Computed values

With r²SCAN, we obtain for Nb5VS8 (space group Pbam) a maximum local magnetic moment of 2.18 μB, a Js of 0.00 T, an abs(P(EF)) of 0.00 % and a FM stabilisation energy against the most favourable competing order of -149 meV per magnetic atom.

Calculations on GaSiO₂(BO₃) (space group P2₁/c, monoclinic) with r²SCAN yield a volume per atom of 12 Å^3/atom.

With r²SCAN, we obtain for intermetallic Nd₂PdPb (space group P2₁/m, monoclinic) a volume per atom of 28 Å^3/atom.

Calculations on NaBaZnInO4 (space group I-4) with r²SCANh yield an E_form of -1.9 eV atom⁻¹.

With PBEsol, we obtain for intermetallic NiPdCu₂ (space group P4/mmm, tetragonal) a net magnetic moment μ of 0.0 μ_B/atom.

Calculations on praseodymium europium titanium oxide (PrEuTiO₄) (space group Cc, monoclinic) with r²SCAN+U yield an E_form of -3.4 eV atom⁻¹.

Calculations on a (121) slab of vanadium cobalt nickel silicide (V₃CoNi₂Si₃) (space group Pnma, orthorhombic) with r²SCAN yield a WF of 4.6 eV.

Calculations on magnesium manganese germanide (MgMn₄Ge₃) (space group Pnma, orthorhombic) with r²SCAN yield a net magnetic moment μ of 0.9 μ_B/atom.